crystal	symmetry	system	functional	remark	result
Rh	-	(0001)-oriented slab, about 13 Å thick	DFT-HSE06	-	N(E) within ~0.2 eV of E$_F$ 0.967 states/eV per atom
Mg-Ni-In compound MgNiIn	#62	(100) face, 17.0 Å film	r2SCAN+rVV10	-	N(E) within ~0.2 eV of E$_F$ 0.536 states/eV per atom
Mn-Fe-Co compound MnFe$_3$Co$_2$	#65	-	vdW-DF-cx	-	N(E) within ~0.2 eV of E$_F$ 0.801 states/eV per atom; near-E$_F$ spin polarization 45.08 %; largest local spin magnetic moment μ$_{spin}$ 2.601 Bohr magnetons
MnPdAl2	P4/mmm	(110) surface, 4.0 Å film	DFT-PBEsol	-	N(E) within ~0.2 eV of E$_F$ 0.654 states/eV per atom; near-E$_F$ spin polarization -30.59 %; largest local spin magnetic moment μ$_{spin}$ 2.922 Bohr magnetons
Ba-Mg-Au-Ga compound BaMgAu$_2$Ga	#119	(100) face, 8.9 Å film	r2SCAN+SOC	doubtful	N(E) within ~0.2 eV of E$_F$ 0.468 states/eV per atom
HfRhPdSn	F-43m	(110) surface, 6.9 Å film	v2-sregTM	-	N(E) within ~0.2 eV of E$_F$ 0.601 states/eV per atom
Au-Ga-Sn compound Au$_3$GaSn	#11	-	DFT-HSE06	-	N(E) within ~0.2 eV of E$_F$ 0.301 states/eV per atom
Cu-Zn-Al compound Cu$_2$ZnAl$_2$	#59	(100) face, 6.1 Å film	DFT-HSE06	-	N(E) within ~0.2 eV of E$_F$ 0.290 states/eV per atom
Mg-La compound Mg$_8$La	-	(110)-oriented slab, about 14 Å thick ({100} on the underlying cubic axes), with Cd for the outermost Mg	WC	-	N(E) within ~0.2 eV of E$_F$ 0.515 states/eV per atom
La-Y-Ru-Pd compound LaYRuPd	#216	(110) face, 7.4 Å film	r2SCAN+SOC	-	N(E) within ~0.2 eV of E$_F$ 0.559 states/eV per atom
Ba-Mg-Ag-In compound BaMgAg$_2$In	#119	-	DFT-PBEsol	-	N(E) within ~0.2 eV of E$_F$ 0.566 states/eV per atom
MnAsSe$_4$	#12	-	rVV10	-	N(E) within ~0.2 eV of E$_F$ 0.367 states/eV per atom; near-E$_F$ spin polarization 18.20 %; largest local spin magnetic moment μ$_{spin}$ 2.778 Bohr magnetons